DFT results

Q: What does DFT-r2SCAN give for the 119Sn Mössbauer resonance in Y₃Mg₂Au₃Sn intermetallic (space group Amm2)?
A: The isomer shift (IS) at the Sn site relative to CaSnO₃ or SnO₂ is 1.74 mm/s, the Sn Mössbauer ΔEQ is -0.85 mm/s, the electric field gradient Vzz at Sn is 10.0 ×10²¹ V/m² and the asymmetry parameter of the electric field gradient at Sn is 0.36.

Task: estimate the r2SCAN+U+rVV10 result for MnBr2Cl (space group Pnna).
Answer: unsigned quadrupole coupling constant (QCC) of Br 229 MHz, highest ν_NQR(Br) 125 MHz, electric field gradient Vzz at Cl 16.2 ×10²¹ V/m², asymmetry parameter of the electric field gradient at Cl 0.37, unsigned quadrupole coupling constant (QCC) of Cl 32.0 MHz and highest ν_NQR(Cl) 16.4 MHz

Task: estimate the DFT-r2SCAN result for Zr₂TaAu intermetallic (space group Pmmm).
Answer: volume per atom 20.1 Å³ per atom

Q: What does r2SCAN+rVV10 shifted to the HSE06 gap give for Cu2MgSnTe4 (space group I-4)?
A: The n∞ is 3.35, the electronic dielectric constant is 11.2, the index of refraction n for 589 nm light is 2.74, the Δn(λ → ∞) is 0.081, the birefringence (λ = 589 nm) is 0.045 and the photon energy hν at the 1 per micron onset of direct absorption is 0.82 eV.